{"compound": "Mg3PtPd8", "space_group": "R-3m, No. 166", "method": "PBEsol", "formation energy [eV per atom]": -0.29}
{"compound": "Ta2Ag9Ni", "space_group": "I4/mmm, No. 139", "system": "I4/mmm-type order, 67% pairs of dissimilar atoms", "method": "HSE06", "remark": "doubtful: it includes the strain energy of another functional's geometry", "formation energy [eV per atom]": 0.48}
{"compound": "ZrTaGaC", "space_group": "P3m1, No. 156", "method": "r2SCAN+rVV10", "formation energy [eV per atom]": -0.76}
{"compound": "BaRh2Sn", "space_group": "R-3m, No. 166", "method": "MACE-MPA-0 (machine-learned potential)", "formation energy [eV per atom]": -0.45}
{"compound": "Ti2TaMoGe2", "space_group": "Pmc21, No. 26", "method": "PET-OMat-S (machine-learned potential)", "formation energy [eV per atom]": -0.50}
{"compound": "Ba2PdNiSb2", "space_group": "P-6m2, No. 187", "method": "HSE06", "formation energy [eV per atom]": -0.88}
{"compound": "MnGaAl2", "space_group": "I4/mmm, No. 139", "method": "RPA@PBEsol", "remark": "doubtful: it includes the strain energy of another functional's geometry", "formation energy [eV per atom]": -0.17}
{"compound": "Lu2CN2O2", "space_group": "P63/mmc, No. 194", "method": "r²SCAN", "formation energy [eV per atom]": -2.41}
{"compound": "V3Nb5", "space_group": "P4/mmm, No. 123", "method": "RPA@r2SCAN", "formation energy [eV per atom]": 0.04}
{"compound": "HfZrCo4", "space_group": "F-43m", "method": "PBEsol", "formation energy [eV per atom]": -0.38}
{"compound": "Au2GeO3", "space_group": "P21/m", "method": "PBEsol+D3(BJ)", "remark": "doubtful: it includes the strain energy of another functional's geometry", "formation energy [eV per atom]": -0.63}
{"compound": "LiInGa4Se8", "space_group": "P-42m, No. 111", "method": "r²SCAN", "formation energy [eV per atom]": -0.79}